First-principles data

* HfRu3B (space group Pm-3m, cubic): HISS+SOC calculated electronic band gap 0.00 eV